{"compound": "VMnAl2", "space_group": "#123", "system": "+3% biaxial strain parallel to (001)", "method": "PBEsol+SOC", "total magnetic moment per atom [μB/atom]": 0.50}
{"compound": "AgSmS2", "space_group": "#166", "method": "GGA-PBEsol", "incompressibility [GPa]": 72}